- IrCu2Al4 (Cmmm), neutral Cu-on-Al antisite (12-fold site), 28-atom cell: r2SCAN DOS within ~0.4 eV of E<sub>F</sub> 0.236 states/eV per atom
- RhPd<sub>3</sub> (Pm-3m, No. 221), point defect Vac<sub>Rh</sub>[0], 32-atom cell: r2SCAN+SOC DOS within ~0.4 eV of E<sub>F</sub> 1.648 states/eV per atom
- HfZrNb<sub>2</sub>N<sub>4</sub> (P-6m2, No. 187), point defect C<sub>N</sub> (next to 3 Nb and 3 Zr), 1 in 16: r2SCAN DOS within ~0.4 eV of E<sub>F</sub> 0.368 states/eV per atom
- Ca<sub>2</sub>Pd<sub>3</sub>Si (R-3m, No. 166), point defect Ga<sub>Si</sub>, 1 in 4: HSE06 DOS within ~0.4 eV of E<sub>F</sub> 0.229 states/eV per atom
- Ba4Cu3O6Se (Im-3m), neutral O interstitial, 28-atom cell: r2SCAN DOS within ~0.4 eV of E<sub>F</sub> 0.151 states/eV per atom
- Hf<sub>3</sub>Ti<sub>2</sub>NbO<sub>10</sub> (Cm, No. 8): PBEsol DOS within ~0.4 eV of E<sub>F</sub> 0.330 states/eV per atom, spin polarization ratio near the Fermi energy 40.47 %, largest atomic spin magnetic moment 0.861 μB
- NbW<sub>3</sub>Al<sub>2</sub>N<sub>6</sub> (P1, No. 1): r2SCAN DOS within ~0.4 eV of E<sub>F</sub> 0.378 states/eV per atom
- A15 Ta3Au (Pm-3n): r2SCAN+rVV10 DOS within ~0.4 eV of E<sub>F</sub> 1.065 states/eV per atom
- TaB (Cmcm), Hf substituting for Ta, 1 in 14: vdW-DF-cx DOS within ~0.4 eV of E<sub>F</sub> 0.194 states/eV per atom
- Ba3Ga2 (P4/mbm), neutral Ba vacancy (15-fold site), 40-atom cell: r2SCAN DOS within ~0.4 eV of E<sub>F</sub> 1.107 states/eV per atom
- Zr3Ti3Au2 (Pmm2): r2SCAN DOS within ~0.4 eV of E<sub>F</sub> 0.992 states/eV per atom
- La<sub>5</sub>YIn<sub>6</sub> (Immm, No. 71): PBEsol DOS within ~0.4 eV of E<sub>F</sub> 0.719 states/eV per atom, polycrystalline shear modulus in the Voigt-Reuss-Hill approximation 22.51 GPa, Hill Young's modulus E<sub>H</sub> 59.51 GPa, Voigt-Reuss-Hill Poisson ratio ν<sub>VRH</sub> 0.322, longitudinal wave speed c<sub>L</sub> in a polycrystal 3.480 km s⁻¹, aggregate shear-wave velocity V<sub>S</sub> 1.783 km s⁻¹
- Ir2Al8Ge (C2/m), Sn substituting for Al (15-fold site), 4.17% Sn: PBEsol DOS within ~0.4 eV of E<sub>F</sub> 0.232 states/eV per atom
- MgNbPd6 (P4/mmm), neutral Mg vacancy, 32-atom cell: BEEF-vdW DOS within ~0.4 eV of E<sub>F</sub> 0.660 states/eV per atom
- Co<sub>2</sub>CrS<sub>4</sub> (P-42m, No. 111): LDA DOS within ~0.4 eV of E<sub>F</sub> 0.782 states/eV per atom, largest atomic spin magnetic moment 0.000 μB
- MgSc<sub>2</sub>Pd<sub>3</sub> (P4/mmm, No. 123), point defect Vac<sub>Sc</sub>[0], 24-atom cell: OFR2 DOS within ~0.4 eV of E<sub>F</sub> 0.540 states/eV per atom
- Ti2Mo2C3 (R-3m), N substituting for C (next to 6 Ti), 1 in 12: r2SCAN+SOC DOS within ~0.4 eV of E<sub>F</sub> 0.291 states/eV per atom
- La<sub>4</sub>Zn<sub>2</sub>In (R-3m, No. 166): vdW-DF2 DOS within ~0.4 eV of E<sub>F</sub> 1.118 states/eV per atom
- CaScS2 (R-3m), neutral N interstitial, 28-atom cell: r2SCAN+D3(BJ)-ATM DOS within ~0.4 eV of E<sub>F</sub> 0.326 states/eV per atom
- HfCu<sub>4</sub>Al (F-43m, No. 216), point defect Cu<sub>Hf</sub>[0], 48-atom cell: r2SCAN+SOC DOS within ~0.4 eV of E<sub>F</sub> 0.333 states/eV per atom
- Ta<sub>2</sub>Te<sub>3</sub>, 2D form: PBEsol (remark: doubtful) DOS within ~0.4 eV of E<sub>F</sub> 0.384 states/eV per atom
- Mg<sub>7</sub>CuPb<sub>4</sub> (Imm2, No. 44), close pair: vdW-DF3-opt2 DOS within ~0.4 eV of E<sub>F</sub> 0.235 states/eV per atom
- NbCo<sub>2</sub>Ni (R-3m, No. 166): vdW-DF2 DOS within ~0.4 eV of E<sub>F</sub> 0.806 states/eV per atom, spin polarization ratio near the Fermi energy -9.06 %, largest atomic spin magnetic moment 0.194 μB
- TiRuPtAl (P4mm), Mn substituting for Ti, 1 in 8: r2SCAN DOS within ~0.4 eV of E<sub>F</sub> 0.374 states/eV per atom, spin polarization ratio near the Fermi energy 4.61 %, net spin magnetisation per cell 5.11 μB, largest atomic spin magnetic moment 4.123 μB